First-principles data

When a neutral Te vacancy (site 1 of 2) in La6AsP2Te3 in P-1 (36-atom cell, from the pure elements) is calculated with HSE06 (remark: doubtful: it includes the strain energy of another functional's geometry), the formation energy E_f is 4.24 eV.

When barium-site cesium (12-fold site) in trigonal Ba3SrTa2O9 in P-3m1, trigonal (11.1% Cs) is calculated with GGA-PBEsol, the total spin moment per cell is 1 μB and the max. atomic spin moment m_s is 0.108 μB.

We ran GGA-PBEsol on sulfur-site antimony (site 1 of 3) in monoclinic Zn8S3Se4Te in Pm, monoclinic (1 in 6) (remark: doubtful) and found that its total spin moment per cell is 0.334 μB and its max. atomic spin moment m_s is 0.073 μB.

We ran vdW-DF-cx on KTlTe2 in I4/mcm and found that its average volume per atom is 34.2 Å³/atom.

We ran HSE06 on the monoclinic CuCdAlTe3(010) surface in Cm, monoclinic (4.3 Å film) and found that its average nearest-neighbor distance ⟨d_NN⟩ is 2.584 Å, its slab thickness between the outermost nuclei is 2.923 Å and its shortest nearest-neighbor distance is 2.536 Å.

We ran PBEsol+SOC on chlorine-site selenium (1-fold site) in monoclinic PtTeCl2 in P21/m, monoclinic (1 in 16) (remark: doubtful: the moment doesn't fit the electron count, so bands are partly filled on this k-mesh) and found that its total spin moment per cell is 0.758 μB, its max. atomic spin moment m_s is 0.243 μB and its max. abs. orbital moment on a single atom is 0.010 μB.

We ran GGA-PBEsol on the tetragonal SrMgLaIn(110) surface in P4mm, tetragonal (13.9 Å film) and found that its work function φ is 3.16 eV.

We ran GGA-PBEsol on the (110) surface of Sc6S5 in C2/m (15.5 Å film) and found that its density of states within about 0.2 eV of the Fermi energy is 0.624 states/eV per atom.

When a neutral Sc vacancy (13-fold site) in Mg3Sc4Rh in P4/mmm (32-atom cell) is calculated with optB86b-vdW (remark: doubtful: a missing or small moment may come from starting with too little spin, or none), the total spin moment per cell is 0.008 μB and the max. atomic spin moment m_s is 0.008 μB.

When the rhombohedral Cd3HgZnS5(11-20) surface in R3m, rhombohedral (6.1 Å film) is calculated with HSE06, the surface energy σ is 0.37 J/m^2.

We ran r²SCAN on the cubic Mg2Sc6N(111) surface in Fm-3m, cubic (5.2 Å film) and found that its work function φ is 3.89 eV.

When the orthorhombic Ag2Nb3Se6Te(010) surface in Amm2, orthorhombic (15.2 Å film) is calculated with optB88-vdW, the work function φ is 4.52 eV.

We ran r²SCAN on the (010) surface of HfAu5 in Cmmm (12.0 Å film) and found that its average nearest-neighbor distance ⟨d_NN⟩ is 2.829 Å, its slab thickness between the outermost nuclei is 10.11 Å and its shortest nearest-neighbor distance is 2.805 Å.

When the tetragonal CaPdAuGa2(100) surface in P4/nmm, tetragonal (8.4 Å film) is calculated with HSE06 (remark: doubtful: it includes the strain energy of another functional's geometry), the surface energy σ is 1.00 J/m^2.

We ran GGA-PBEsol on strontium-site lanthanum in orthorhombic Sr2Au4Ge3Sb in C222, orthorhombic (1 in 6) and found that its density of states within about 0.4 eV of the Fermi energy is 0.370 states/eV per atom.

We ran GGA-PBEsol on silicon-site manganese in rhombohedral ordered Ge0.75Si0.25 in R-3, rhombohedral (1 in 16) and found that its ΔE_sub is 0.64 eV.

We ran HSEsol+SOC on orthorhombic Sc4BiTe3 in Cmmm, orthorhombic and found that its calculated energy band gap is 0.00 eV.

We ran r²SCAN on the neutral manganese vacancy (12-fold site) in monoclinic TiMn12 in C2/m, monoclinic (26-atom cell) and found that its density of states within about 0.4 eV of the Fermi energy is 1.256 states/eV per atom.

When the monoclinic La8Ag2Al(110) surface in C2/m, monoclinic (14.8 Å film) is calculated with HSE06, the work function φ is 2.72 eV.

We ran r²SCAN on Ta4Pt in P-1 and found that its average volume per atom is 17.4 Å³/atom.

We ran PET-OMAD-S (machine-learned potential) on the tetragonal Zr2NbIn(110) surface in P4/mmm, tetragonal (12.4 Å film) and found that its surface energy σ is 1.61 J/m^2.

When tetragonal Ni5PtAl2 in I4/mmm, tetragonal is calculated with r²SCAN, the heat of formation is -0.49 eV atom⁻¹.

We ran r2SCAN+SOC on the neutral strontium vacancy in trigonal SrMgPt2Si2 in P-3m1, trigonal (54-atom cell) and found that its density of states within about 0.4 eV of the Fermi energy is 0.388 states/eV per atom.

When arsenic-site germanium in tetragonal AlAs (aluminum arsenide) in P42/mnm, tetragonal (1 in 16) is calculated with r²SCAN, the unit-cell parameter a is 6.881 Å, the unit-cell edge length c is 4.054 Å, the average distance from the dopant site to its 4 nearest neighbors is 2.456 Å and the change in average atomic volume is 0.209 %.

When CaPd6In6 in Immm is calculated with GGA-PBEsol, the density of states within about 0.4 eV of the Fermi energy is 0.493 states/eV per atom, the G_Hill is 41.41 GPa, the E_VRH is 111.0 GPa and the Poisson's ratio (Hill) is 0.340.

When magnesium-site calcium in tetragonal MgYSn2 in P4/mmm, tetragonal (1 in 8) is calculated with HSE06, the ΔE_sub is -0.30 eV.

We ran GGA-PBEsol on the tetragonal CePdAl3(100) surface (6.4 Å film) and found that its density of states within about 0.2 eV of the Fermi energy is 2.461 states/eV per atom.

We ran r²SCAN on Mg4PdPtCu6 in R-3m and found that its density of states within about 0.4 eV of the Fermi energy is 0.306 states/eV per atom.

We ran GGA-PBEsol on the (10-10) surface of V2CrB6 in P6/mmm (13.3 Å film) and found that its total magnetic moment per atom is 0.05 μB/atom.

We ran PBEsol+DMFT on cubic quadruple perovskite Mn7CdO12 and found that its maximum PM-phase persistent d-shell moment is 3.947 μB and its largest instantaneous d-shell magnetic moment is 4.028 μB.

When tellurium-site antimony in trigonal Ca2TeCl2 in P-3m1, trigonal (1 in 6) is calculated with r2SCAN+D3(BJ) (remark: doubtful: it relaxed to a cell whose proportions differ from the given one's by over 8%), the ΔE_sub is 2.71 eV.

When a (010) slab of Ni3AsS (about 13 Å thick (on the ordered crystal's own axes), with Te for the outermost S) is calculated with HSE06, the density of states within about 0.2 eV of the Fermi energy is 0.451 states/eV per atom.